Computed values

According to LAK on r²SCAN geometries, a Ga atom (bonded to 4 O; 3.36 Å from the defect) at an O vacancy holding two H (charge +2; as one H on metal and a hydroxyl; the missing O was bonded to 2 Ga and 1 Zn; nearest metals Ga at 1.8 Å, Zn at 2.0 Å, Ga at 2.7 Å, Zn at 3.1 Å and Zn at 3.6 Å) in amorphous InGaZnO4 of low density (5.24 g/cm³) (remark: such values missed their lab check; a learned potential made the glass; the sign means little, as η is near 1) has a C_Q (e²qQ/h) of ⁷¹Ga of 18.4 MHz.